First-principles data

| Crystal | Space group | System | Functional | Result | measured |
|---|---|---|---|---|---|
| In3GaAl4As8 | Pm | B substituting for Al (site 2 of 4), 12.5% B | DD-r2SCANH | theoretical widest gap near the Fermi level 1.555 eV; theoretical gap between filled and empty levels 1.555 eV | - |
| chalcopyrite ZnSnP$_2$ | - | - | r2SCAN+D3(BJ)-ATM | theoretical widest gap near the Fermi level 1.313 eV; theoretical gap between filled and empty levels 1.313 eV | band gap 1.6 eV (chalcopyrite, direct, approximate value) |
| wurtz-stannite Cu$_2$ZnSiS$_4$ | - | Re at the Si position, 1 in 4 | evGW0@r2SCAN | theoretical widest gap near the Fermi level 0.999 eV; theoretical gap between filled and empty levels 0.999 eV | undoped Cu2ZnSiS4 (wurtz-stannite, Pmn21): band gap 2.97 eV (300 K, indirect) |
| SiGe | P-6m2 | - | HSE06 | theoretical widest gap near the Fermi level 0.864 eV; theoretical gap between filled and empty levels 0.864 eV | Si0.5Ge0.5 (alloy, amorphous): optical gap 1.45 eV (film, hydrogenated a-Si,Ge:H, about 50 at.% Ge, glow discharge, Tauc plot) |
| monoclinic Cs$_3$NaPb$_4$ | P2$_1$/m | Sb at the Pb position (5-fold site), 1 in 16 | HSE06 | theoretical widest gap near the Fermi level 0.224 eV; theoretical gap between filled and empty levels 0.000 eV | - |
| tetragonal Cs$_2$TaOCl$_5$ | I4mm | - | HSE06 | theoretical widest gap near the Fermi level 4.082 eV; theoretical gap between filled and empty levels 4.082 eV | - |
| orthorhombic K$_2$PdO$_2$ | Cmc2$_1$ | Sr at the K position (18-fold site), 1 in 12 | HSE12 | theoretical widest gap near the Fermi level 1.698 eV; theoretical gap between filled and empty levels 1.169 eV; net spin moment of the cell 1 μB; largest spin moment on one atom 0.417 μB | - |
| MgSiO3 post-perovskite | Cmcm | Se substituting for Si, 8.33% Se | HSE06 | theoretical widest gap near the Fermi level 4.281 eV; theoretical gap between filled and empty levels 4.281 eV | undoped MgSiO3 (enstatite, Pbca): band gap 8.8 eV (300 K, normal-incidence specular reflectance) |
| β-Ba$_2$TiO$_4$ | - | H at the O position (site 1 of 4), 1 in 16 | r²SCAN | theoretical widest gap near the Fermi level 3.379 eV; theoretical gap between filled and empty levels 1.055 eV | - |
| tetragonal YSc$_5$N$_6$ | P4/mmm | neutral Y-on-Sc antisite (site 3 of 3), 48-atom cell | HSE06 | theoretical widest gap near the Fermi level 0.900 eV; theoretical gap between filled and empty levels 0.900 eV | - |
| monoclinic Sr$_3$In$_2$As$_4$ | C2/m | - | HSE06 | theoretical widest gap near the Fermi level 0.782 eV; theoretical gap between filled and empty levels 0.782 eV | - |
| monoclinic Tl$_2$ZnI$_4$ | P2$_1$ | neutral I vacancy (site 2 of 4), 28-atom cell | r²SCAN | theoretical widest gap near the Fermi level 2.804 eV; theoretical gap between filled and empty levels 0.000 eV | - |
| orthorhombic Hg$_5$ZnTe$_6$ | Pmm2 | Sb at the Hg position (site 1 of 3), 1 in 10 | HSE06 | theoretical widest gap near the Fermi level 0.321 eV; theoretical gap between filled and empty levels 0.000 eV | - |
| tetragonal RbMgBi | P4/nmm | Te at the Bi position, 1 in 8 | HSE06 | theoretical widest gap near the Fermi level 0.861 eV; theoretical gap between filled and empty levels 0.000 eV | - |
| cubic LiAl$_5$O$_8$ | P4$_3$32 | - | PBE0-1/3 | theoretical widest gap near the Fermi level 9.075 eV; theoretical gap between filled and empty levels 9.075 eV | - |
| orthorhombic CaTl$_2$O$_4$ | Cmcm | - | GW (G0W0@r2SCAN) | theoretical widest gap near the Fermi level 0.757 eV; theoretical gap between filled and empty levels 0.757 eV | - |